Simulation summary

With r2SCAN+SOC, we obtain for conduction electrons in CaTi2O5 (space group C2) a Seebeck coefficient at 900 K (doping 1e+18 per cm³) of -686 μV/K, a Seebeck coefficient at 900 K (doping 1e+19 per cm³) of -488 μV/K, a Seebeck coefficient at 900 K (doping 1e+20 per cm³) of -293 μV/K and a Seebeck coefficient at 900 K (doping 1e+21 per cm³) of -120 μV/K.
Calculations on holes in SrAg2SnSe2S2 (space group C2) with HSE06+SOC yield a Seebeck coefficient at 900 K (doping 1e+18 per cm³) of 496 μV/K, a Seebeck coefficient at 900 K (doping 1e+19 per cm³) of 330 μV/K and a Seebeck coefficient at 900 K (doping 1e+20 per cm³) of 152 μV/K.